{"formula": "Sn2GeSe3", "sg": "P3m1", "case": "-0.8% (11-20) biaxial strain", "xc": "MACE-MPA-0 (machine-learned potential)", "lowest optical phonon at the zone centre (negative if imaginary) [cm⁻¹]": 14.46}
{"formula": "NaLi2Se2S7", "sg": "Imm2", "xc": "HSE06", "density of states within about 0.4 eV of the Fermi level [states/eV per atom]": 0.128}
{"formula": "Ag2In", "sg": "Cmcm", "case": "+1.5% (001) biaxial strain", "xc": "HSE06", "volume [Å³/atom]": 19.6}
{"formula": "TiIn", "sg": "Pmma", "xc": "MN15-L", "remark": "doubtful: the average over energy may be far from the value at the Fermi level itself, and can even change the other way", "density of states within about 0.2 eV of the Fermi level [states/eV per atom]": 0.966}
{"formula": "ordered Sn0.875Ge0.125AsSe", "sg": "P2", "case": "at 3 gigapascals", "xc": "r2SCAN+rVV10", "theoretical band gap [eV]": 1.22}
{"formula": "GaAl2N3", "sg": "P3m1", "case": "+2% biaxial strain parallel to (0001), zero out-of-plane strain", "xc": "r2SCAN", "mean distance to the nearest neighbour [Å]": 1.914, "shortest distance from Ga to its first shell of neighbours [Å]": 1.958, "longest distance from Ga to its first shell of neighbours [Å]": 1.974}
{"formula": "ordered ZnSe0.5Te0.5", "sg": "Pmmn", "xc": "PBEsol", "lowest optical phonon at the zone centre (negative if imaginary) [cm⁻¹]": -61.54}
{"formula": "SrMgS2O8", "sg": "R-3", "xc": "MACE-MPA-0 (machine-learned potential)", "formation energy [eV/atom]": -2.23}